Simulation summary

According to GGA-PBEsol, the N_O defect (site 1 of 3) in strontium metaniobate [C2/m] (1 in every 18 substituted) has a net spin magnetization integrated over the cell of 1 Bohr magnetons and a maximum local spin moment of 0.464 Bohr magnetons.